PBE+D3(BJ) run on NbW₃SeS₃Te₄ (space group Pm, no. 6) finished: NbW₃Se₄Te₄–NbW₃S₄Te₄ mixing energy (Pm endmembers as reference) = -3.903 meV atom⁻¹